Formula	Space group	Case	Functional	Work function Φ [eV]
Ru4Pt	P63/mmc	(10-10) surface, 9.4 Å film	rMS-RPBEl	4.81